## CoRhZr₄ in I422
PET-OMat-S (machine-learned potential) results
remark: without LO-TO splitting
top zone-centre optical mode: 198 1/cm